formula, system, method, remark, formation energy relative to 0.25 perovskite CaTiO3 + 0.75 perovskite PbTiO3 [meV per formula unit]
perovskite (CaTiO3)_8 containing 6 substitutional Pb at Ca positions, "one special quasirandom structure, stress-free", HSE06 on r2SCAN+rVV10 geometries, not checked against measurements; functionals give different forms of the perovskite cell, 31.1